Simulation summary

Pt3La4O8 (#139), at the lattice parameters of La4Ni3O8; r2SCAN; nearest-neighbor distance averaged over all atoms: 2.161 angstrom; avg. NN distance at the Pt site (4 neighbors): 1.990 angstrom